Calculated properties

With r2SCAN + spin-orbit coupling, we obtain for CuYS2 (P2_12_12_1) (remark: The undoped crystal's own electrons and holes change the coefficient by 10 μV/K or more up to 10¹⁸ per cm³ at 900 K, and the second set's often at heavier doping and lower temperature too. Those values hang on the gap, and on giving electrons and holes the same relaxation time. r2SCAN usually makes a gap too narrow. HSE06 gives these bands a gap of 2.10 eV) an intrinsic carrier density at 900 K of 4.5e+16 per cm³.
Calculations on Ba2SiP2 (P21/c) with HSE06 + spin-orbit coupling yield an intrinsic carrier density at 600 K of 2.2e+16 per cm³ and an intrinsic carrier density at 900 K of 6.6e+17 per cm³.